DFT results

Q: What does PET-OMat-S (machine-learned potential) give for AlAs5In5N (Cm, No. 8)?
A: The elastic Debye temperature is 252.2 K.

Task: estimate the HSE06 result for Cu2ScZn (P4/mmm, No. 123).
Answer: elastic Debye temperature 350.8 K

Task: estimate the r2SCAN result for Mg2AsBiO6 (R3) (on the lattice of Mg2ScBiO6).
Answer: elastic Debye temperature 485.0 K

Task: estimate the r2SCAN result for InSiO3 (P-31m) (on the lattice of InGeO3).
Answer: elastic Debye temperature 484.2 K

Task: estimate the PET-OMat-S (machine-learned potential) result for GaNb (Pnma, No. 62).
Answer: elastic Debye temperature 388.9 K

Q: What does r2SCAN give for Sr4Al5Sn (Amm2)?
A: The elastic Debye temperature is 307.1 K.

Task: estimate the r2SCAN result for HgPb3Se6Sn2 (C2/m, No. 12).
Answer: elastic Debye temperature 181.3 K

Task: estimate the PET-OMat-S (machine-learned potential) result for GeSi7C2 (Imm2).
Answer: elastic Debye temperature 626.8 K

Task: estimate the PBEsol result for LiHg2AlSe4 (I-4).
Answer: elastic Debye temperature 181.8 K

Task: estimate the r2SCAN result for Sr4AuIn3 (Pmm2).
Answer: elastic Debye temperature 174.5 K

Task: estimate the PET-OMat-S (machine-learned potential) result for MnCoCu2Te4 (P-42m).
Answer: elastic Debye temperature 166.0 K

Task: estimate the PBEsol result for Y8C2BiSb3 (Amm2).
Answer: elastic Debye temperature 260.6 K